Compound	Theory	Hole mass (harmonic mean over directions) [m_e]
rutile SnO₂	WC	1.393